When monocalcium aluminate (CaAl2O4) (P2_1) is calculated with r2SCAN, the distance to the next valence band is 0.00 eV.